formula; symmetry; system; method; remark; result
wurtzite GaN; P63mc; vacancy on N's site, charge +3, no free-carrier scattering, averaged over directions; HSE06 (partly with r2SCAN force constants) + T-matrix and Boltzmann transport; "the same calculation in r2SCAN missed its lab check on dopants that give free carriers; the defect's scattering is probably a little low; a lower structure may have been missed; this charge state may not be the stable one"; "phononic thermal conductivity at 300 K with 1 × 10¹⁷ defects per cubic centimeter 238 W m-1 K-1; lattice thermal conductivity at 300 K for a defect concentration of 1 × 10¹⁸ cm⁻³ 232 W m-1 K-1; lattice thermal conductivity (LTC) with 1 × 10^19 defects/cm^3 at T = 300 K 193 W m-1 K-1; κph (T = 300 K, N_def = 1 × 10²⁰ cm⁻³) 96.4 W m-1 K-1; κ_lat(300 K) at a defect concentration of 1×10²¹ cm⁻³ 32.0 W m-1 K-1"
β-Si₃N₄; -; Sn at the Si position, charge -2, Sn relaxed off the site, like an interstitial beside a vacancy, no free-carrier scattering, 1e20 defects/cm³; r2SCAN + T-matrix and Boltzmann transport; "this method missed its lab check on dopants that give free carriers; the defect's scattering is probably a little low; this method makes the pure crystal's conductivity far too high"; "lattice thermal conductivity perpendicular to the c axis at 300 K 51.1 W m-1 K-1; lattice thermal conductivity along the c axis at 300 K 87.5 W m-1 K-1"
ZnInGaO₄; R3m; W at the Zn position, ordered model, charge +4, no free-carrier scattering, 1e20 defects/cm³, averaged over directions; PBEsol (partly with r2SCAN force constants) + T-matrix and Boltzmann transport; "the same calculation in r2SCAN missed its lab check on dopants that give free carriers; the real, disordered material conducts heat much less well"; phonon thermal conductivity at 300 K with the defect's mass mismatch but unchanged force constants 18.2 W m-1 K-1
cubic BP; -; Ta at the B position, charge +2, Ta relaxed off the site, no free-carrier scattering, 1e20 defects/cm³; PBEsol (partly with r2SCAN force constants) + T-matrix and Boltzmann transport; "the same calculation in r2SCAN missed its lab check on dopants that give free carriers; from a small supercell, whose images affect the defect strongly"; "phonon thermal conductivity at 300 K with mean free paths limited to 20 nm by boundary scattering 22.9 W m-1 K-1; phonon thermal conductivity at 300 K with mean free paths limited to 100 nm by boundary scattering 43.9 W m-1 K-1; phonon thermal conductivity at 300 K with mean free paths limited to 1000 nm by boundary scattering 61.8 W m-1 K-1"
AlSb; F-43m; C on Sb's site, charge -1, no free-carrier scattering, 1e20 defects/cm³; r2SCAN + T-matrix and Boltzmann transport; "this method missed its lab check on dopants that give free carriers; the defect's scattering is probably a little low"; "phonon thermal conductivity at 300 K with mean free paths limited to 20 nm by boundary scattering 3.78 W m-1 K-1; phonon thermal conductivity at 300 K with mean free paths limited to 100 nm by boundary scattering 7.45 W m-1 K-1; phonon thermal conductivity at 300 K with mean free paths limited to 1000 nm by boundary scattering 14.6 W m-1 K-1"
c-Si; -; substitutional Se atom, charge +1, 1 unpaired electron, no free-carrier scattering, 1e20 defects/cm³; r2SCAN + T-matrix and Boltzmann transport; "this method missed its lab check on dopants that give free carriers; leaves out scattering by the defect's spin or reorientation"; "phonon thermal conductivity at 300 K with the defect's mass mismatch but unchanged force constants 98.7 W m-1 K-1; LTC at 300 K with the defect modelled solely by changes in interatomic force constants 90.5 W m-1 K-1"
zinc-blende SiC; -; Ti at the Si position, neutral; HSE06 (partly with r2SCAN force constants) + T-matrix and Boltzmann transport; "the same calculation in r2SCAN missed its lab check; may not be converged in the phonon mesh; from a small supercell, whose images affect the defect strongly"; "phononic thermal conductivity at 300 K with 1 × 10¹⁷ defects per cubic centimeter 540 W m-1 K-1; lattice thermal conductivity at 300 K for a defect concentration of 1 × 10¹⁸ cm⁻³ 530 W m-1 K-1; lattice thermal conductivity (LTC) with 1 × 10^19 defects/cm^3 at T = 300 K 463 W m-1 K-1; κph (T = 300 K, N_def = 1 × 10²⁰ cm⁻³) 291 W m-1 K-1; κ_lat(300 K) at a defect concentration of 1×10²¹ cm⁻³ 133 W m-1 K-1"
C; Fd-3m; interstitial Mo, neutral, 1e20 defects/cm³; PBEsol (partly with r2SCAN force constants) + T-matrix and Boltzmann transport; "the same calculation in r2SCAN missed its lab check; from a small supercell, whose images affect the defect strongly"; κL (300 K, massless defect, IFC perturbation only) 764 W m-1 K-1
wurtzite ZnO; P63mc; Li on Zn's site, charge -1, no free-carrier scattering, 1e20 defects/cm³, averaged over directions; PBEsol (partly with r2SCAN force constants) + T-matrix and Boltzmann transport; the same calculation in r2SCAN missed its lab check on dopants that give free carriers; phonon thermal conductivity at 300 K with the defect's mass mismatch but unchanged force constants 41.0 W m-1 K-1
diamond-cubic Ge; Fd-3m; interstitial B, charge +1, no free-carrier scattering, 1e20 defects/cm³; HSE06 (partly with r2SCAN force constants) + T-matrix and Boltzmann transport; "the same calculation in r2SCAN missed its lab check on dopants that give free carriers; from a small supercell, whose images affect the defect strongly"; "phonon thermal conductivity at 300 K with mean free paths limited to 20 nm by boundary scattering 6.41 W m-1 K-1; phonon thermal conductivity at 300 K with mean free paths limited to 100 nm by boundary scattering 12.2 W m-1 K-1; phonon thermal conductivity at 300 K with mean free paths limited to 1000 nm by boundary scattering 22.9 W m-1 K-1"
zinc-blende Ge₀.₅Si₀.₅; -; Ru at the Ge position, ordered model, neutral, 1e20 defects/cm³; HSE06 (partly with r2SCAN force constants) + T-matrix and Boltzmann transport; "the same calculation in r2SCAN missed its lab check; from a small supercell, whose images affect the defect strongly; the real, disordered material conducts heat much less well"; "phonon thermal conductivity at 300 K with mean free paths limited to 20 nm by boundary scattering 8.69 W m-1 K-1; phonon thermal conductivity at 300 K with mean free paths limited to 100 nm by boundary scattering 19.9 W m-1 K-1; phonon thermal conductivity at 300 K with mean free paths limited to 1000 nm by boundary scattering 43.4 W m-1 K-1"
wurtzite AlN; P6₃mc; Se at the N position, charge +1, no free-carrier scattering, averaged over directions; r2SCAN + T-matrix and Boltzmann transport; "this method missed its lab check on dopants that give free carriers; the defect's scattering is probably a little low"; "phononic thermal conductivity at 300 K with 1 × 10¹⁷ defects per cubic centimeter 343 W m-1 K-1; lattice thermal conductivity at 300 K for a defect concentration of 1 × 10¹⁸ cm⁻³ 330 W m-1 K-1; lattice thermal conductivity (LTC) with 1 × 10^19 defects/cm^3 at T = 300 K 265 W m-1 K-1; κph (T = 300 K, N_def = 1 × 10²⁰ cm⁻³) 132 W m-1 K-1; κ_lat(300 K) at a defect concentration of 1×10²¹ cm⁻³ 43.2 W m-1 K-1"
alpha-Al2O3; R-3c; W on Al's site, charge +3, no free-carrier scattering, 1e20 defects/cm³, averaged over directions; PBEsol (partly with r2SCAN force constants) + T-matrix and Boltzmann transport; "the same calculation in r2SCAN missed its lab check on dopants that give free carriers; the defect's scattering is probably a little low"; LTC at 300 K with the defect modelled solely by changes in interatomic force constants 28.3 W m-1 K-1
zinc-blende GaAs; F4̄3m; Bi at the As position, neutral, 1e20 defects/cm³; HSE06 (partly with r2SCAN force constants) + T-matrix and Boltzmann transport; the same calculation in r2SCAN missed its lab check; "phonon thermal conductivity at 300 K with mean free paths limited to 20 nm by boundary scattering 5.85 W m-1 K-1; phonon thermal conductivity at 300 K with mean free paths limited to 100 nm by boundary scattering 11.2 W m-1 K-1; phonon thermal conductivity at 300 K with mean free paths limited to 1000 nm by boundary scattering 18.2 W m-1 K-1"
cubic BAs; -; Mg at the B position, charge -1, no free-carrier scattering, 1e20 defects/cm³; PBEsol (partly with r2SCAN force constants) + T-matrix and Boltzmann transport; the same calculation in r2SCAN missed its lab check on dopants that give free carriers; "phonon thermal conductivity at 300 K with the defect's mass mismatch but unchanged force constants 908 W m-1 K-1; LTC at 300 K with the defect modelled solely by changes in interatomic force constants 128 W m-1 K-1"
zinc-blende GaP; -; Co at the Ga position, charge -1, 3 unpaired electrons, no free-carrier scattering; r2SCAN + T-matrix and Boltzmann transport; "this method missed its lab check on dopants that give free carriers; the defect's scattering is probably a little low; leaves out scattering by the defect's spin or reorientation; the change in the bonds probably reaches beyond the atoms calculated"; "phononic thermal conductivity at 300 K with 1 × 10¹⁷ defects per cubic centimeter 104 W m-1 K-1; lattice thermal conductivity at 300 K for a defect concentration of 1 × 10¹⁸ cm⁻³ 104 W m-1 K-1; lattice thermal conductivity (LTC) with 1 × 10^19 defects/cm^3 at T = 300 K 102 W m-1 K-1; κph (T = 300 K, N_def = 1 × 10²⁰ cm⁻³) 86.4 W m-1 K-1; κ_lat(300 K) at a defect concentration of 1×10²¹ cm⁻³ 45.9 W m-1 K-1"
wurtzite BeO; P6₃mc; oxygen vacancies, charge +2, no free-carrier scattering, 1e20 defects/cm³, averaged over directions; PBEsol (partly with r2SCAN force constants) + T-matrix and Boltzmann transport; "the same calculation in r2SCAN missed its lab check on dopants that give free carriers; the defect's scattering is probably a little low; a lower structure may have been missed; this charge state may not be the stable one"; "phonon thermal conductivity at 300 K with mean free paths limited to 20 nm by boundary scattering 39.7 W m-1 K-1; phonon thermal conductivity at 300 K with mean free paths limited to 100 nm by boundary scattering 79.8 W m-1 K-1; phonon thermal conductivity at 300 K with mean free paths limited to 1000 nm by boundary scattering 127 W m-1 K-1"
cubic InAs; F4̄3m; Sc at the In position, neutral, 1e20 defects/cm³; r2SCAN + T-matrix and Boltzmann transport; "this method missed its lab check; the host's gap nearly or wholly closes in this functional"; "phonon thermal conductivity at 300 K with the defect's mass mismatch but unchanged force constants 20.4 W m-1 K-1; LTC at 300 K with the defect modelled solely by changes in interatomic force constants 16.6 W m-1 K-1"
MgO; Fm-3m; N on O's site, neutral, 1 unpaired electron, 1e20 defects/cm³; PBEsol (partly with r2SCAN force constants) + T-matrix and Boltzmann transport; "the same calculation in r2SCAN missed its lab check; leaves out scattering by the defect's spin or reorientation; the change in the bonds probably reaches beyond the atoms calculated; sensitive to a small gap between the defect's levels"; "phonon thermal conductivity at 300 K with the defect's mass mismatch but unchanged force constants 54.1 W m-1 K-1; LTC at 300 K with the defect modelled solely by changes in interatomic force constants 45.7 W m-1 K-1"
zinc-blende InP; F4̄3m; W at the In position, charge +1, 2 unpaired electrons, no free-carrier scattering; r2SCAN + T-matrix and Boltzmann transport; "this method missed its lab check on dopants that give free carriers; the defect's scattering is probably a little low; leaves out scattering by the defect's spin or reorientation"; "phononic thermal conductivity at 300 K with 1 × 10¹⁷ defects per cubic centimeter 64.1 W m-1 K-1; lattice thermal conductivity at 300 K for a defect concentration of 1 × 10¹⁸ cm⁻³ 63.4 W m-1 K-1; lattice thermal conductivity (LTC) with 1 × 10^19 defects/cm^3 at T = 300 K 57.5 W m-1 K-1; κph (T = 300 K, N_def = 1 × 10²⁰ cm⁻³) 35.0 W m-1 K-1; κ_lat(300 K) at a defect concentration of 1×10²¹ cm⁻³ 14.6 W m-1 K-1"
monoclinic ZrO₂; -; H in an interstitial position, charge +1, no free-carrier scattering, 1e20 defects/cm³, averaged over directions; HSE06 (partly with r2SCAN force constants) + T-matrix and Boltzmann transport; "the same calculation in r2SCAN missed its lab check on dopants that give free carriers; the defect's scattering is probably a little low; the host's anharmonic force constants fit less well than usual"; κL (300 K, massless defect, IFC perturbation only) 10.7 W m-1 K-1
beta-Ga₂O₃; C2/m; C at the Ga position, tetrahedral Ga site, charge +1, C relaxed off the site, no free-carrier scattering, 1e20 defects/cm³, averaged over directions; HSE06 (partly with r2SCAN force constants) + T-matrix and Boltzmann transport; "the same calculation in r2SCAN missed its lab check on dopants that give free carriers; the defect's scattering is probably a little low"; "phonon thermal conductivity at 300 K with mean free paths limited to 20 nm by boundary scattering 4.76 W m-1 K-1; phonon thermal conductivity at 300 K with mean free paths limited to 100 nm by boundary scattering 7.24 W m-1 K-1; phonon thermal conductivity at 300 K with mean free paths limited to 1000 nm by boundary scattering 10.7 W m-1 K-1"
zinc-blende AlP; F-43m; O on P's site, charge -1, O relaxed off the site, no free-carrier scattering, 1e20 defects/cm³; HSE06 (partly with r2SCAN force constants) + T-matrix and Boltzmann transport; "the same calculation in r2SCAN missed its lab check on dopants that give free carriers; the defect's scattering is probably a little low"; "phonon thermal conductivity at 300 K with mean free paths limited to 20 nm by boundary scattering 9.78 W m-1 K-1; phonon thermal conductivity at 300 K with mean free paths limited to 100 nm by boundary scattering 18.5 W m-1 K-1; phonon thermal conductivity at 300 K with mean free paths limited to 1000 nm by boundary scattering 31.6 W m-1 K-1"
bixbyite In₂O₃; Ia3̄; Ga at the In position, S6-symmetric In site, neutral, 1e20 defects/cm³; HSE06 (partly with r2SCAN force constants) + T-matrix and Boltzmann transport; the same calculation in r2SCAN missed its lab check; "phonon thermal conductivity at 300 K with the defect's mass mismatch but unchanged force constants 12.6 W m-1 K-1; LTC at 300 K with the defect modelled solely by changes in interatomic force constants 12.6 W m-1 K-1"